DFT results

Calculations on LiTaSe$_2$ in R$\bar{3}$m, rhombohedral (temperature: 300, bands: hse06, carriers: holes, doping: 19) with AMSET without the carriers' screening of phonons (r2SCAN's bands fitted to HSE06's, with spin-orbit coupling) yield a Seebeck coefficient calculated with AMSET at 300 K and a hole concentration of 10¹⁹ cm⁻³ of 256 uV/K, a p-type PF_max (AMSET, 300 K) of 19.0 μW/(cm K²), a (S²σ)_max for hole doping along the highest-PF axis (AMSET, T = 300 K) of 26.8 μW/(cm K²), a p-type power factor anisotropy at 300 K (AMSET, best-axis peak over worst-axis value at the same doping) of 5.0 and a ZT_max (p-type, T = 300 K, κ$_{ph}$ assumed) of 0.33.